With r²SCAN, we obtain for B on Ga's site next to interstitial H in zinc-blende GaAs (F-43m) (charge -1, C3v symmetry, atom: the defect's B, with 1 H and 3 As as neighbours) an Einstein wavenumber ν̃_E in the stiffest direction with the remaining atoms held fixed of 768 cm⁻¹, an Einstein wavenumber along the intermediate principal axis (all other atoms fixed) of 529 cm⁻¹ and an Einstein-oscillator wavenumber ν̃_E for one atom vibrating along its axis of smallest force constant in an otherwise rigid lattice of 529 cm⁻¹.
Calculations on V$_\text{Hf}$–Si$_\text{Hf}$ in ferroelectric orthorhombic HfO$_{2}$ (charge -4, C1 symmetry, atom: the defect's Si, with 4 O and 1 Hf as neighbours) with r²SCAN yield an Einstein wavenumber ν̃_E in the stiffest direction with the remaining atoms held fixed of 763 cm⁻¹, an Einstein wavenumber along the intermediate principal axis (all other atoms fixed) of 602 cm⁻¹ and an Einstein-oscillator wavenumber ν̃_E for one atom vibrating along its axis of smallest force constant in an otherwise rigid lattice of 491 cm⁻¹.
With PBEsol at r²SCAN's lattice, we obtain for S$_\text{O}$ in hafnium zirconium oxide (HfZrO$_{4}$) (No. 7) (polar orthorhombic phase, Hf and Zr in alternate (001) planes, charge 0, at a 3-fold site of O, C1 symmetry, atom: the defect's S, with 2 Hf, 2 Zr and 5 O as neighbours) an Einstein wavenumber ν̃_E in the stiffest direction with the remaining atoms held fixed of 492 cm⁻¹.
With RPBE at r²SCAN's lattice, we obtain for interstitial Si in 3C-SiC (F-43m) (3C polytype, charge +3, Td symmetry, atom: the defect's Si, with 4 C and 6 Si as neighbours) an Einstein wavenumber ν̃_E in the stiffest direction with the remaining atoms held fixed of 546 cm⁻¹.
Calculations on S$_\text{O}$ in β-Ga$_{2}$O$_{3}$ (No. 12) (charge 0, at a 3-fold site of O, Cs symmetry, atom: the defect's S, with 3 Ga as neighbours) with RPBE at r²SCAN's lattice yield an Einstein wavenumber ν̃_E in the stiffest direction with the remaining atoms held fixed of 442 cm⁻¹.
With r²SCAN, we obtain for N$_\text{O}$–N$_\text{O}$ in anatase TiO$_{2}$ (charge +4, C2 symmetry, atom: the other of the defect's two N, with 1 N and 2 Ti as neighbours) an Einstein wavenumber ν̃_E in the stiffest direction with the remaining atoms held fixed of 1659 cm⁻¹, an Einstein wavenumber along the intermediate principal axis (all other atoms fixed) of 359 cm⁻¹ and an Einstein-oscillator wavenumber ν̃_E for one atom vibrating along its axis of smallest force constant in an otherwise rigid lattice of 261 cm⁻¹.
Calculations on Zn$_\text{Ga}$–F$_\text{N}$ in gallium nitride (GaN) (charge +1, Cs symmetry, atom: the defect's F, with 3 Ga and 1 Zn as neighbours) with HSE06 at r²SCAN's lattice yield an Einstein wavenumber ν̃_E in the stiffest direction with the remaining atoms held fixed of 261 cm⁻¹.
Calculations on Si$_\text{Hf}$–Si$_\text{Hf}$ in zircon-type HfSiO$_{4}$ (charge +2, C1 symmetry, atom: one of the defect's two Si, with 4 O as neighbours) with r²SCAN (remark: further local modes may be missing) yield an Einstein wavenumber ν̃_E in the stiffest direction with the remaining atoms held fixed of 801 cm⁻¹, an Einstein wavenumber along the intermediate principal axis (all other atoms fixed) of 625 cm⁻¹ and an Einstein-oscillator wavenumber ν̃_E for one atom vibrating along its axis of smallest force constant in an otherwise rigid lattice of 508 cm⁻¹.
With r²SCAN, we obtain for N on O's site next to N on O's site in α-quartz GeO2 (P3121) (charge +1, C1 symmetry, atom: one of the defect's two N, with 1 N and 2 Ge as neighbours) an Einstein wavenumber ν̃_E in the stiffest direction with the remaining atoms held fixed of 872 cm⁻¹, an Einstein wavenumber along the intermediate principal axis (all other atoms fixed) of 693 cm⁻¹ and an Einstein-oscillator wavenumber ν̃_E for one atom vibrating along its axis of smallest force constant in an otherwise rigid lattice of 302 cm⁻¹.
With r²SCAN, we obtain for F$_\text{O}$–B$_\text{Mg}$ in magnesium oxide (MgO) (charge 0, Cs symmetry, atom: the defect's F, with 3 Mg as neighbours) an Einstein wavenumber ν̃_E in the stiffest direction with the remaining atoms held fixed of 498 cm⁻¹, an Einstein wavenumber along the intermediate principal axis (all other atoms fixed) of 333 cm⁻¹ and an Einstein-oscillator wavenumber ν̃_E for one atom vibrating along its axis of smallest force constant in an otherwise rigid lattice of 319 cm⁻¹.
With r²SCAN, we obtain for N$_\text{i}$–S$_\text{N}$ in aluminum nitride (AlN) (charge 0, Cs symmetry, atom: the defect's S, with 1 N and 4 Al as neighbours) an Einstein wavenumber ν̃_E in the stiffest direction with the remaining atoms held fixed of 564 cm⁻¹, an Einstein wavenumber along the intermediate principal axis (all other atoms fixed) of 509 cm⁻¹ and an Einstein-oscillator wavenumber ν̃_E for one atom vibrating along its axis of smallest force constant in an otherwise rigid lattice of 188 cm⁻¹.
With r²SCAN, we obtain for Ge$_\text{Al}$–C$_\text{O}$ in alpha-Al$_{2}$O$_{3}$ (No. 167) (charge 0, C1 symmetry, atom: the defect's C, with 1 Ge and 3 Al as neighbours) an Einstein wavenumber ν̃_E in the stiffest direction with the remaining atoms held fixed of 927 cm⁻¹, an Einstein wavenumber along the intermediate principal axis (all other atoms fixed) of 762 cm⁻¹ and an Einstein-oscillator wavenumber ν̃_E for one atom vibrating along its axis of smallest force constant in an otherwise rigid lattice of 523 cm⁻¹.
Calculations on O$_\text{i}$–Al$_\text{Ge}$ in Ge (at the measured lattice, charge -1, Cs symmetry, atom: the defect's O, with 1 Al and 1 Ge as neighbours) with r²SCAN yield an Einstein wavenumber ν̃_E in the stiffest direction with the remaining atoms held fixed of 867 cm⁻¹, an Einstein wavenumber along the intermediate principal axis (all other atoms fixed) of 345 cm⁻¹ and an Einstein-oscillator wavenumber ν̃_E for one atom vibrating along its axis of smallest force constant in an otherwise rigid lattice of 128 cm⁻¹.
Calculations on S on P's site next to interstitial H in zinc-blende InP (F-43m) (charge 0, C3v symmetry, atom: the defect's S, with 3 In as neighbours) with r²SCAN (remark: the structure may be metastable in r2SCAN) yield an Einstein wavenumber ν̃_E in the stiffest direction with the remaining atoms held fixed of 250 cm⁻¹, an Einstein wavenumber along the intermediate principal axis (all other atoms fixed) of 249 cm⁻¹ and an Einstein-oscillator wavenumber ν̃_E for one atom vibrating along its axis of smallest force constant in an otherwise rigid lattice of 177 cm⁻¹.
Calculations on Si on Zr's site next to Y on Zr's site in monoclinic ZrO2 (P21/c) (charge -1, C1 symmetry, atom: the defect's Si, with 4 O as neighbours) with r²SCAN yield an Einstein wavenumber ν̃_E in the stiffest direction with the remaining atoms held fixed of 673 cm⁻¹, an Einstein wavenumber along the intermediate principal axis (all other atoms fixed) of 632 cm⁻¹ and an Einstein-oscillator wavenumber ν̃_E for one atom vibrating along its axis of smallest force constant in an otherwise rigid lattice of 528 cm⁻¹.
With r²SCAN, we obtain for interstitial H next to interstitial O in cubic Y2O3 (Ia-3) (charge -1, C1 symmetry, atom: the defect's H, with 1 O and 3 Y as neighbours) an Einstein wavenumber ν̃_E in the stiffest direction with the remaining atoms held fixed of 2675 cm⁻¹, an Einstein wavenumber along the intermediate principal axis (all other atoms fixed) of 1679 cm⁻¹ and an Einstein-oscillator wavenumber ν̃_E for one atom vibrating along its axis of smallest force constant in an otherwise rigid lattice of 715 cm⁻¹.